crystal	space group	theory	DOS near E$_{F}$ (about ±0.4 eV) [states/eV per atom]
Co4CN	Fdd2	OFR2	0.952